compound  symmetry  case  theory  result
PaSc3Ir4Sb4  P-43m  (100) surface  r2SCAN  γ_surf 1.3 J m-2
Ca2NbO6V  P2_1/c  -  r2SCAN+U  largest atom-resolved magnetic moment 1.47 Bohr magnetons; net magnetization 0.00 T; magnetic energy difference ΔE = E_other − EFM (lowest-energy other order) -5 meV per magnetic atom
La9Ni5O19  Fmm2  -  r2SCAN+U  mean atomic volume 14 A^3/atom
Br2FMo  C2/c  -  r2SCAN+U+rVV10  incompressibility 34 GPa
CTi6  R-3  (0001) slab  r2SCAN  γ_surf 2.3 J m-2
IrSe5W  P2_1  -  r2SCAN+rVV10  calculated density 8.61 g cm⁻³; formation energy with respect to competing phases 54 meV/atom; E_coh per atom 4.62 eV atom⁻¹; DOS(EF) 0.16 per eV per atom
CoN4VY2  P2_1  -  r2SCAN  E_form -1.2 eV atom⁻¹
Hf3P2S3  P3m1  -  r2SCAN+rVV10  mean atomic volume 21 A^3/atom
MAX-phase CGaMn2  -  -  r2SCAN  mean atomic volume 11 A^3/atom
Cr2Ru3Al  P-3m1  (10-13) surface  PBEsol  γ_surf 2.8 J m-2
Cl14Mo3Ni2  P1  -  r2SCAN+U+rVV10  elastic shear modulus 12 GPa; Young's modulus 31 GPa
GeIr2O6  P2_1/c  compare: mixture  BEEF-vdW against the same mixture relaxed again  BEEF-vdW decomposition energy ΔEd (compound minus competing-phase mixture) 9 meV/atom